- Al2Sc6N (space group Fm-3m, cubic): r²SCAN volume-specific absorption cross-section σ_abs/V of a small sphere in H₂O (400–700 nm) 21 μm²/μm³, volume-specific absorption cross-section σ_abs/V of a small sphere in H₂O (700–1350 nm) 4.9 μm²/μm³
- C8H6Cl2CuN2 (space group C2/m, monoclinic): r²SCAN+rVV10 NN C–H separation 1.08 Å, NN C–N separation 1.32 Å, NN Cu–N separation 2.05 Å, NN Cu–Cl separation 2.25 Å
- CuBa2SbO6 (space group I4/mmm, tetragonal): r²SCAN imaginary part of the interband dielectric function at 0.5 eV 0.28, imaginary part of the interband dielectric function at 0.75 eV 2.0, imaginary part of the interband dielectric function at 1 eV 8.4, imaginary part of the interband dielectric function at 1.25 eV 12, imaginary part of the interband dielectric function at 1.5 eV 15, imaginary part of the interband dielectric function at 2 eV 6.8
- BaN2 (space group I4/mmm, tetragonal): r²SCAN average Bader volume of Ba 25.2 Å3, average Bader volume of N 15.4 Å3